Calculations on tetragonal Ti₂Fe₂Ni₂GaAl (P-4m2) with MS0 yield a total magnetic moment per atom of 0.25 μ_B/atom. Calculations on orthorhombic Ba₂Mg₄CoPt (Amm2) (1 + 1 superlattice) with DFT (PBEsol) yield a total magnetic moment per atom of 0.04 μ_B/atom. Calculations on tetragonal Fe₂Co₂Al₃Si (P4mm) (2 + 2 superlattice) with DFT (LDA) yield a total magnetic moment per atom of 0.03 μ_B/atom. Calculations on monoclinic MnCoFe₆Pd₂Ni₂ (Pm) (2 + 2 superlattice) with DFT (PBEsol) (remark: doubtful) yield a total magnetic moment per atom of 1.32 μ_B/atom.